Relaxed structures from a DFT study of SiHI2 adsorbed on Si-terminated TaSi2(10-12) precovered with 6.5 I per nm²

They can include metastable forms and reference structures, such as a clean host or a free molecule. Learned potentials proposed many of the starting structures, and made any amorphous part.

A slab (HI12Si61Ta27), relaxed in rev-vdW-DF2 with the first 45 atoms held:
101
Lattice="14.3049 0 0 -4.6427 10.6756 0 0 0 25" pbc="T T F"
Si 10.787 1.638 6
Si 6.519 2.264 6.038
Si -0.298 5.197 6
Si 9.74 5.822 6.038
Si 2.923 8.755 6
Si -1.344 9.381 6.038
Si 13.721 0.529 6.488
Si 2.636 4.087 6.488
Si 5.857 7.646 6.488
Ta 8.317 0.564 6.88
Si 4.068 1.101 6.86
Ta 11.538 4.123 6.88
Si 7.289 4.66 6.86
Ta 0.454 7.681 6.88
Si 10.509 8.218 6.86
Ta 0.257 3.004 7.31
Ta 3.478 6.563 7.31
Ta 6.698 10.121 7.31
Ta 1.67 0.107 7.74
Ta 4.891 3.665 7.74
Ta 8.112 7.224 7.74
Si 9.069 3.049 7.759
Si -2.015 6.607 7.759
Si 1.205 10.166 7.759
Si 12.182 1.921 8.132
Si 1.098 5.48 8.132
Si 4.319 9.038 8.132
Si 6.761 2.045 8.581
Si 2.493 2.671 8.62
Si 9.981 5.604 8.581
Si 5.714 6.229 8.62
Si -1.103 9.162 8.581
Si 8.935 9.788 8.62
Si 9.695 0.936 9.069
Si -1.389 4.494 9.069
Si 1.831 8.053 9.069
Si 0.042 1.508 9.442
Si 3.263 5.067 9.442
Si 6.483 8.625 9.442
Ta 4.291 0.971 9.461
Ta 7.512 4.53 9.461
Ta 10.733 8.088 9.461
Ta 10.536 3.411 9.891
Ta -0.548 6.97 9.891
Ta 2.672 10.528 9.891
Ta 11.952 0.515 10.294
Si 5.049 3.475 10.34
Ta 0.852 4.068 10.252
Si 8.249 6.995 10.322
Ta 4.09 7.649 10.336
Si -2.803 10.573 10.303
Si 8.184 2.297 10.726
Si 11.379 5.88 10.692
Si 0.268 9.444 10.667
Si 12.772 3.086 11.128
Si 4.951 10.254 11.119
Si 2.665 2.439 11.203
Si 1.717 6.631 11.197
Si 9.144 9.562 11.189
Si 5.845 6.039 11.37
Si -2.204 8.469 11.733
Si 5.713 1.359 11.776
Si 8.885 4.911 11.758
Ta 6.788 8.57 11.944
Ta 0.245 1.429 11.958
Ta 3.415 4.912 12.018
Si 2.386 8.982 12.01
Si 10.424 1.889 12.132
Si -0.721 5.412 12.14
Ta 3.324 0.245 12.401
Ta 9.741 7.372 12.392
Ta 6.546 3.768 12.453
Ta 11.154 4.388 12.817
Ta 0.024 7.948 12.793
Si 12.267 0.409 12.896
Ta 8.043 0.714 12.887
Si 1.056 3.795 12.87
Si 4.498 8.661 13.01
Si -3.666 9.945 13.071
Si 4.123 2.76 13.199
Si 7.416 6.369 13.292
Si 8.822 3.101 13.513
Si -2.286 6.703 13.499
Si 0.952 10.229 13.481
Si 13.041 2.819 13.7
Si 1.37 5.988 13.81
Si 5.721 10.367 14.167
I 3.938 6.463 14.435
I 9.599 8.796 15.03
I 2.829 1.185 15.131
I 5.791 3.54 15.241
I 6.906 0.145 15.548
I 10.057 4.078 15.525
I -1.122 7.868 15.493
I 7.146 6.674 15.884
I 13.235 1.924 16.082
I 1.183 4.974 16.211
Si 5.824 10.148 16.639
H 9.949 0.806 17.081
I 4.193 8.534 17.687
I 7.755 9.764 18.203

A slab (HI12Si61Ta27), relaxed in rev-vdW-DF2 with the first 45 atoms held:
101
Lattice="14.3049 0 0 -4.6427 10.6756 0 0 0 25" pbc="T T F"
Si 10.787 1.638 6
Si 6.519 2.264 6.038
Si -0.298 5.197 6
Si 9.74 5.822 6.038
Si 2.923 8.755 6
Si -1.344 9.381 6.038
Si 13.721 0.529 6.488
Si 2.636 4.087 6.488
Si 5.857 7.646 6.488
Ta 8.317 0.564 6.88
Si 4.068 1.101 6.86
Ta 11.538 4.123 6.88
Si 7.289 4.66 6.86
Ta 0.454 7.681 6.88
Si 10.509 8.218 6.86
Ta 0.257 3.004 7.31
Ta 3.478 6.563 7.31
Ta 6.698 10.121 7.31
Ta 1.67 0.107 7.74
Ta 4.891 3.665 7.74
Ta 8.112 7.224 7.74
Si 9.069 3.049 7.759
Si -2.015 6.607 7.759
Si 1.205 10.166 7.759
Si 12.182 1.921 8.132
Si 1.098 5.48 8.132
Si 4.319 9.038 8.132
Si 6.761 2.045 8.581
Si 2.493 2.671 8.62
Si 9.981 5.604 8.581
Si 5.714 6.229 8.62
Si -1.103 9.162 8.581
Si 8.935 9.788 8.62
Si 9.695 0.936 9.069
Si -1.389 4.494 9.069
Si 1.831 8.053 9.069
Si 0.042 1.508 9.442
Si 3.263 5.067 9.442
Si 6.483 8.625 9.442
Ta 4.291 0.971 9.461
Ta 7.512 4.53 9.461
Ta 10.733 8.088 9.461
Ta 10.536 3.411 9.891
Ta -0.548 6.97 9.891
Ta 2.672 10.528 9.891
Ta 11.951 0.527 10.287
Si 5.03 3.451 10.3
Ta 0.873 4.076 10.335
Si 8.292 7.029 10.31
Ta 4.076 7.648 10.291
Si -2.821 10.577 10.331
Si 8.175 2.308 10.694
Si 11.411 5.877 10.678
Si 0.329 9.421 10.704
Si 9.163 9.552 11.149
Si 12.787 3.102 11.223
Si 5.883 6.013 11.179
Si 1.689 6.676 11.154
Si 4.915 10.194 11.153
Si 2.647 2.439 11.297
Si -2.146 8.424 11.609
Si 5.703 1.403 11.677
Si 8.939 4.902 11.67
Ta 0.216 1.37 12.025
Ta 3.531 5.001 11.963
Ta 6.74 8.562 12.083
Si 10.353 1.942 12.181
Si -0.805 5.538 12.205
Si 2.55 9.039 12.179
Ta 6.529 3.825 12.343
Ta 3.394 0.183 12.389
Ta 9.79 7.351 12.401
Ta 11.141 4.474 12.817
Si 12.082 0.373 12.874
Ta 7.951 0.906 12.921
Si 1.24 4.478 12.932
Si 4.36 7.488 12.903
Ta 0.09 8.094 12.938
Si 7.397 6.264 13.03
Si -3.751 9.839 13.137
Si 4.22 2.75 13.233
Si 8.772 3.262 13.514
Si 1.077 10.463 13.558
Si 2.19 6.577 13.802
Si -2.179 6.818 13.821
Si 5.078 9.843 13.753
Si 12.393 2.47 13.922
H 3.25 0.292 14.268
Si -1.889 9.334 14.456
I 0.798 2.619 14.636
I 8.48 8.565 14.673
I 6.209 5.171 14.996
I 9.845 4.513 15.426
I 0.877 9.077 15.736
I 7.903 1.307 15.766
I 4.271 2.393 15.784
I 5.15 8.861 16.149
I 2.541 5.827 16.211
I -1.455 6.084 16.219
I 12.071 1.511 16.317
I -2.741 9.906 16.776

A slab (HI12Si61Ta27), relaxed in rev-vdW-DF2 with the first 45 atoms held:
101
Lattice="14.3049 0 0 -4.6427 10.6756 0 0 0 25" pbc="T T F"
Si 10.787 1.638 6
Si 6.519 2.264 6.038
Si -0.298 5.197 6
Si 9.74 5.822 6.038
Si 2.923 8.755 6
Si -1.344 9.381 6.038
Si 13.721 0.529 6.488
Si 2.636 4.087 6.488
Si 5.857 7.646 6.488
Ta 8.317 0.564 6.88
Si 4.068 1.101 6.86
Ta 11.538 4.123 6.88
Si 7.289 4.66 6.86
Ta 0.454 7.681 6.88
Si 10.509 8.218 6.86
Ta 0.257 3.004 7.31
Ta 3.478 6.563 7.31
Ta 6.698 10.121 7.31
Ta 1.67 0.107 7.74
Ta 4.891 3.665 7.74
Ta 8.112 7.224 7.74
Si 9.069 3.049 7.759
Si -2.015 6.607 7.759
Si 1.205 10.166 7.759
Si 12.182 1.921 8.132
Si 1.098 5.48 8.132
Si 4.319 9.038 8.132
Si 6.761 2.045 8.581
Si 2.493 2.671 8.62
Si 9.981 5.604 8.581
Si 5.714 6.229 8.62
Si -1.103 9.162 8.581
Si 8.935 9.788 8.62
Si 9.695 0.936 9.069
Si -1.389 4.494 9.069
Si 1.831 8.053 9.069
Si 0.042 1.508 9.442
Si 3.263 5.067 9.442
Si 6.483 8.625 9.442
Ta 4.291 0.971 9.461
Ta 7.512 4.53 9.461
Ta 10.733 8.088 9.461
Ta 10.536 3.411 9.891
Ta -0.548 6.97 9.891
Ta 2.672 10.528 9.891
Ta 11.953 0.516 10.302
Si 5.048 3.475 10.328
Ta 0.852 4.078 10.268
Si 8.238 6.99 10.316
Ta 4.086 7.65 10.337
Si -2.807 10.584 10.3
Si 8.183 2.298 10.726
Si 11.373 5.871 10.685
Si 0.274 9.44 10.666
Si 2.694 2.456 11.145
Si 12.784 3.057 11.128
Si 4.948 10.256 11.123
Si 1.703 6.634 11.213
Si 9.112 9.544 11.171
Si 5.839 6.04 11.361
Si 5.737 1.343 11.736
Si 8.875 4.898 11.741
Si -2.175 8.435 11.696
Ta 6.777 8.561 11.949
Ta 3.422 4.919 11.987
Si 2.371 8.99 12.021
Ta 0.299 1.437 12.09
Si 10.422 1.888 12.149
Si -0.75 5.441 12.114
Ta 3.307 0.258 12.383
Ta 6.535 3.764 12.439
Ta 9.73 7.354 12.374
Ta 11.135 4.391 12.81
Ta 0.024 7.957 12.803
Si 12.279 0.408 12.917
Ta 8.035 0.713 12.891
Si 1.009 3.923 12.87
Si 4.488 8.674 13.009
Si -3.681 9.816 13.01
Si 4.159 2.743 13.112
Si 7.398 6.334 13.284
Si 8.795 3.105 13.516
Si -2.301 6.708 13.502
Si 0.908 10.261 13.497
Si 13.025 2.895 13.728
Si 1.352 6.028 13.911
Si 5.727 10.376 14.165
I 3.926 6.452 14.413
I 2.054 1.413 14.717
I 9.537 8.756 15.015
I 5.586 3.405 15.232
I 10.011 4.127 15.508
I -1.18 7.921 15.493
I 6.923 0.099 15.557
I 7.097 6.581 15.872
I 13.099 2.092 16.174
I 1.204 5.119 16.354
Si 5.824 10.128 16.632
H 9.935 0.776 17.086
I 4.213 8.499 17.686
I 7.773 9.754 18.171

A slab (HI12Si61Ta27), relaxed in rev-vdW-DF2 with the first 45 atoms held:
101
Lattice="14.3049 0 0 -4.6427 10.6756 0 0 0 25" pbc="T T F"
Si 10.787 1.638 6
Si 6.519 2.264 6.038
Si -0.298 5.197 6
Si 9.74 5.822 6.038
Si 2.923 8.755 6
Si -1.344 9.381 6.038
Si 13.721 0.529 6.488
Si 2.636 4.087 6.488
Si 5.857 7.646 6.488
Ta 8.317 0.564 6.88
Si 4.068 1.101 6.86
Ta 11.538 4.123 6.88
Si 7.289 4.66 6.86
Ta 0.454 7.681 6.88
Si 10.509 8.218 6.86
Ta 0.257 3.004 7.31
Ta 3.478 6.563 7.31
Ta 6.698 10.121 7.31
Ta 1.67 0.107 7.74
Ta 4.891 3.665 7.74
Ta 8.112 7.224 7.74
Si 9.069 3.049 7.759
Si -2.015 6.607 7.759
Si 1.205 10.166 7.759
Si 12.182 1.921 8.132
Si 1.098 5.48 8.132
Si 4.319 9.038 8.132
Si 6.761 2.045 8.581
Si 2.493 2.671 8.62
Si 9.981 5.604 8.581
Si 5.714 6.229 8.62
Si -1.103 9.162 8.581
Si 8.935 9.788 8.62
Si 9.695 0.936 9.069
Si -1.389 4.494 9.069
Si 1.831 8.053 9.069
Si 0.042 1.508 9.442
Si 3.263 5.067 9.442
Si 6.483 8.625 9.442
Ta 4.291 0.971 9.461
Ta 7.512 4.53 9.461
Ta 10.733 8.088 9.461
Ta 10.536 3.411 9.891
Ta -0.548 6.97 9.891
Ta 2.672 10.528 9.891
Si 5.064 3.461 10.314
Ta 0.863 4.092 10.339
Si 8.286 7.016 10.328
Ta 4.072 7.634 10.298
Si -2.834 10.535 10.32
Ta 11.944 0.513 10.354
Si 8.127 2.307 10.675
Si 11.394 5.875 10.739
Si 0.24 9.444 10.718
Si 2.714 2.443 11.136
Si 12.813 3.119 11.138
Si 5.93 6.011 11.12
Si 1.746 6.686 11.155
Si 9.074 9.518 11.254
Si 4.923 10.21 11.257
Si 5.65 1.367 11.652
Si 8.94 4.915 11.688
Si -2.216 8.412 11.724
Ta 0.329 1.425 11.952
Si 10.257 1.858 12.025
Ta 3.521 4.949 11.98
Ta 6.684 8.427 12.02
Si 2.399 8.968 12.022
Si -0.739 5.478 12.134
Ta 3.307 0.225 12.42
Ta 6.479 3.814 12.483
Ta 9.775 7.288 12.497
Ta 7.835 0.904 12.875
Ta 11.232 4.315 12.854
Ta -0.004 8.007 12.938
Si 12.314 1.202 12.974
Si 1.319 3.56 13.053
Si 7.376 6.2 13.21
Si 4.377 8.735 13.18
Si -3.758 9.874 13.209
Si 3.988 2.723 13.257
Si 8.857 3.189 13.431
Si 1.511 5.839 13.362
Si 1.017 10.348 13.479
Si 5.001 6.362 13.704
Si -2.249 6.682 13.805
Si -0.934 3.149 13.926
H 3.219 0.452 14.303
I 7.32 9.835 14.486
Si -1.218 9.546 14.756
I 6.348 2.545 15.082
I 8.827 6.812 15.269
I 1.489 7.259 15.413
I 3.955 10.322 15.411
I 10.194 3.492 15.528
I 2.804 3.058 15.621
I -3.537 9.889 15.979
I 5.094 6.413 16.264
I -0.729 2.506 16.384
I -1.981 6.384 16.398
I 0.09 10.249 16.835

A slab (I10Si60Ta27), relaxed in rev-vdW-DF2 with the first 45 atoms held:
97
Lattice="14.3049 0 0 -4.6427 10.6756 0 0 0 25" pbc="T T F"
Si 10.787 1.638 6
Si 6.519 2.264 6.038
Si -0.298 5.197 6
Si 9.74 5.822 6.038
Si 2.923 8.755 6
Si -1.344 9.381 6.038
Si 13.721 0.529 6.488
Si 2.636 4.087 6.488
Si 5.857 7.646 6.488
Ta 8.317 0.564 6.88
Si 4.068 1.101 6.86
Ta 11.538 4.123 6.88
Si 7.289 4.66 6.86
Ta 0.454 7.681 6.88
Si 10.509 8.218 6.86
Ta 0.257 3.004 7.31
Ta 3.478 6.563 7.31
Ta 6.698 10.121 7.31
Ta 1.67 0.107 7.74
Ta 4.891 3.665 7.74
Ta 8.112 7.224 7.74
Si 9.069 3.049 7.759
Si -2.015 6.607 7.759
Si 1.205 10.166 7.759
Si 12.182 1.921 8.132
Si 1.098 5.48 8.132
Si 4.319 9.038 8.132
Si 6.761 2.045 8.581
Si 2.493 2.671 8.62
Si 9.981 5.604 8.581
Si 5.714 6.229 8.62
Si -1.103 9.162 8.581
Si 8.935 9.788 8.62
Si 9.695 0.936 9.069
Si -1.389 4.494 9.069
Si 1.831 8.053 9.069
Si 0.042 1.508 9.442
Si 3.263 5.067 9.442
Si 6.483 8.625 9.442
Ta 4.291 0.971 9.461
Ta 7.512 4.53 9.461
Ta 10.733 8.088 9.461
Ta 10.536 3.411 9.891
Ta -0.548 6.97 9.891
Ta 2.672 10.528 9.891
Ta 0.852 4.064 10.247
Ta 11.955 0.518 10.272
Si 5.05 3.473 10.345
Si 8.251 6.991 10.325
Ta 4.09 7.655 10.339
Si -2.801 10.571 10.312
Si 8.186 2.306 10.718
Si 11.377 5.875 10.697
Si 0.269 9.446 10.673
Si 12.769 3.084 11.133
Si 4.963 10.261 11.106
Si 2.66 2.434 11.213
Si 1.719 6.633 11.195
Si 9.148 9.562 11.188
Si 5.837 6.045 11.394
Si -2.212 8.469 11.738
Si 5.702 1.361 11.784
Si 8.889 4.91 11.757
Ta 6.791 8.567 11.933
Ta 0.233 1.422 11.961
Ta 3.408 4.911 12.028
Si 2.388 8.975 12.014
Si -0.72 5.404 12.145
Si 10.439 1.836 12.194
Ta 3.326 0.24 12.418
Ta 9.732 7.368 12.404
Ta 6.544 3.773 12.458
Ta 8.011 0.72 12.836
Ta 11.156 4.376 12.824
Ta 0.019 7.952 12.792
Si 12.267 0.33 12.866
Si 1.054 3.773 12.868
Si 4.521 8.729 13.017
Si -3.67 9.946 13.091
Si 4.119 2.76 13.209
Si 7.4 6.379 13.323
Si 8.825 3.099 13.493
Si -2.285 6.695 13.5
Si 0.983 10.221 13.512
Si 12.97 2.707 13.722
Si 1.375 5.986 13.779
Si 5.737 10.411 14.285
I 3.905 6.489 14.47
I 9.585 8.775 15.039
I 2.846 1.169 15.149
I 5.822 3.492 15.247
I 10.006 4.109 15.517
I -1.12 7.865 15.493
I 7.076 0.011 15.59
I 7.048 6.756 15.949
I 13.1 1.764 16.129
I 1.065 4.858 16.116
